First-principles data

According to DFT-HSE06, Al on Zr's site next to Sc on Zr's site in monoclinic ZrO2 (P21/c) (remark: the host may rearrange around Al_Zr–Sc_Zr(0)) has an Eb ((Al(Zr)–Sc(Zr))⁰ from Al(Zr)⁰ + Sc(Zr)⁰, positive = bound) of 1.13 eV.
According to DFT-r2SCAN, the (0001) surface of NiTi3S6 (R-3) (ending in Ni over 3 S and, on the other side, ending in 3 S over Ti) has a γ_avg of 0.41 J/m² and a tensile surface stress averaged over both faces and all in-plane directions of -0.6 N/m.
At the r2SCAN+rVV10 level, a stannite Ag₂CdS₄Sn(103) slab (top layer Ag, then S, from the bulk band edges) shows an electron affinity χ of 5.13 eV.
According to DFT-r2SCAN, a Ge₂MgY₂(110) slab (P4/mbm) (top layer a half layer of Mg, then Y) has a workfunction of 3.38 eV.
According to DFT-r2SCAN, the (01-12) surface of HgCdO2 (R-3m) (ending in O over HgCd) has a displacement of surface oxygen atoms away from the middle of the slab of -0.12 Å.
According to r2SCAN+U, an orthorhombic LVOP(101) slab (top layer O, then a half layer of Li and VO₂, from the bulk band edges) has an electron affinity χ of 4.19 eV.
At the DFT-r2SCAN level, K hopping between interstitial positions in ordered zincblende Si₀.₅Ge₀.₅ (F4̄3m) (singly positive) shows a migration barrier for 3D diffusion of 1.46 eV.
According to r2SCAN+U, the (112) surface of NiSO4 (Cmcm) (ending in O over O and O) has a μ_loc (topmost Ni atoms) of 1.69 Bohr magnetons.
At the DFT-HSE06 level, the (001) surface of BaPdF4 (I4/mcm) (ending in half a plane of Pd over 2 F, from the bulk band edges) shows an ionization potential of 8.33 eV.
According to DFT-r2SCAN, the (110) surface of Y2CdGe2 (P4/mbm) (ending in half a plane of Cd over Y) has a displacement of surface cadmium atoms away from the middle of the slab of -0.05 Å.
According to r2SCAN with HSE06 band edges, H in an interstitial position (Hᵢ) in strontium titanium trioxide (SrTiO₃) (Imma) (in the growth that favours it most) (remark: By its imaginary polar vibration the perfect crystal would distort at 0 K, and these numbers are for the undistorted form) has an energy of formation for net charge +1 with the electron chemical potential at the VBM of -1.22 eV and an energy of formation for net charge 0 with the electron chemical potential at the VBM of 2.17 eV.
According to r2SCAN+rVV10 with HSE06 band edges, a lattice vacancy (V(Se)) in trigonal elemental selenium (P3₁21) (remark: From another starting structure this defect rearranged the whole cell, so a lower form exists, its energies are upper limits, and its levels may be wrong) has a number of unpaired electrons (q = +1) of 1, a number of unpaired electrons (q = 0) of 0.00, a number of unpaired electrons (q = -1) of 1 and a number of unpaired electrons (q = -2) of 0.00.